According to r2SCAN with spin–orbit coupling, valence-band holes in LiInSi2O6 clinopyroxene (remark: The holes are so heavy that they may hop rather than move in bands, which the calculation assumes) has a thermoelectric power (TEP) at 600 K with doping of 1e+18 per cubic centimetre of 800 μV K⁻¹, a thermoelectric power (TEP) at 600 K with doping of 1e+19 per cubic centimetre of 601 μV K⁻¹, a thermoelectric power (TEP) at 600 K with doping of 1e+20 per cubic centimetre of 403 μV K⁻¹ and a thermoelectric power (TEP) at 600 K with doping of 1e+21 per cubic centimetre of 207 μV K⁻¹.

At the r2SCAN with spin–orbit coupling level, holes in Sc3AsTe3 (space group P21/m) (remark: The undoped crystal's own electrons and holes change the coefficient by 10 μV/K or more up to 10²⁰ per cm³ at 300 K, up to 10²¹ at 600 K and up to 10²¹ at 900 K, and the second set's often at heavier doping and lower temperature too. Those values, of which some even have their sign reversed, hang on the overlap, and on giving electrons and holes the same relaxation time. r2SCAN can close a real gap) shows a thermoelectric power (TEP) at 600 K with doping of 1e+18 per cubic centimetre of -16 μV K⁻¹, a thermoelectric power (TEP) at 600 K with doping of 1e+19 per cubic centimetre of -15 μV K⁻¹, a thermoelectric power (TEP) at 600 K with doping of 1e+20 per cubic centimetre of -9 μV K⁻¹ and a thermoelectric power (TEP) at 600 K with doping of 1e+21 per cubic centimetre of 16 μV K⁻¹.

Experimentally, ZrV2O7 (Pa-3) has a static permittivity of 15.8 (ceramic, 298 K, above 10 MHz, excluding ionic relaxation and grain-boundary polarisation). According to r2SCAN meta-GGA, cubic ZrV2O7 (zirconium pyrovanadate) (space group Pa-3) has a static dielectric constant ε0 of 16.8.

At the r2SCAN with spin–orbit coupling level, electrons in the conduction band of monoclinic Sr2Hf3O8 (space group C2/m) shows a thermoelectric power (TEP) at 900 K with doping of 1e+18 per cubic centimetre of -738 μV K⁻¹, a thermoelectric power (TEP) at 900 K with doping of 1e+19 per cubic centimetre of -540 μV K⁻¹, a thermoelectric power (TEP) at 900 K with doping of 1e+20 per cubic centimetre of -344 μV K⁻¹ and a thermoelectric power (TEP) at 900 K with doping of 1e+21 per cubic centimetre of -162 μV K⁻¹.

At the r2SCAN+rVV10 level, tetragonal CsBrF (space group I4/mmm) shows an rms displacement of Cs along c at 298 K of 0.155 Å, a Cs RMS displacement ⊥ c at 298 K of 0.157 Å, an rms displacement of Br along c at 298 K of 0.162 Å, a Br RMS displacement ⊥ c at 298 K of 0.164 Å, an rms displacement of F along c at 298 K of 0.154 Å and a F RMS displacement ⊥ c at 298 K of 0.177 Å.

At the HSE06 hybrid DFT level, orthorhombic Ba2Y(CO3)2F3 (space group Pbcn) shows an ε∞ of 2.65, an index of refraction of 1.63, a Δn of 0.042, a reflectivity below the band gap of 0.057 and an αe of 16.5 Å³ per formula unit.

At the r2SCAN with spin–orbit coupling level, valence-band holes in orthorhombic SrLaAgSe2S (space group Cmcm) shows a maximum power factor per unit relaxation time (PF/τ) at 300 K of 7.5 ×10¹⁰ W/(m K² s), a maximum power factor per unit relaxation time (PF/τ) at 600 K of 24 ×10¹⁰ W/(m K² s) and a maximum power factor per unit relaxation time (PF/τ) at 900 K of 39 ×10¹⁰ W/(m K² s).

According to HSE06 with spin–orbit coupling, valence-band holes in orthorhombic CdSiAsP (space group I212121) has a thermoelectric power (TEP) at 600 K with doping of 1e+18 per cubic centimetre of 593 μV K⁻¹, a thermoelectric power (TEP) at 600 K with doping of 1e+19 per cubic centimetre of 401 μV K⁻¹, a thermoelectric power (TEP) at 600 K with doping of 1e+20 per cubic centimetre of 238 μV K⁻¹ and a thermoelectric power (TEP) at 600 K with doping of 1e+21 per cubic centimetre of 116 μV K⁻¹.

At the r2SCAN meta-GGA level, Rb3P6N11 (space group P4132) shows a strongest infrared line wavenumber of 1113 cm⁻¹, an IIR of the strongest band of 7182 km/mol, a total infrared intensity of 22992 km/mol and a frequency of the highest polar LO mode of 1257 cm⁻¹.

According to DFT (PBEsol), orthorhombic TaCrP (space group Pnma) has a majority-spin plasma energy of 1.9 eV, a density of states at the Fermi energy in the majority spin channel of 0.48 per eV per atom, an electron-phonon coupling strength in the majority-spin channel of 0.58, a transport e-ph coupling strength of majority-spin electrons of 0.61, a minority-spin plasma energy of 2.7 eV and a minority-spin density of states at the Fermi level of 0.32 per eV per atom.

At the r2SCAN+rVV10 level, ZnN4H8Cl2 (space group C2/m) shows a per-axis rms displacement of Zn atoms from equilibrium at 0 K of 0.052 Å, a per-axis rms displacement of N atoms from equilibrium at 0 K of 0.066 Å, a per-axis rms displacement of H atoms from equilibrium at 0 K of 0.137 Å and a per-axis rms displacement of Cl atoms from equilibrium at 0 K of 0.062 Å.

According to r2SCAN meta-GGA, Ca(SCN)2 (space group C2/c) has a N a-axis RMS displacement at 298 K of 0.146 Å, a r.m.s. amplitude of vibration of nitrogen parallel to the b axis at 298 K of 0.117 Å, an rms displacement of N along c at 298 K of 0.127 Å, a S a-axis RMS displacement at 298 K of 0.129 Å, a r.m.s. amplitude of vibration of sulfur parallel to the b axis at 298 K of 0.126 Å and an rms displacement of S along c at 298 K of 0.168 Å.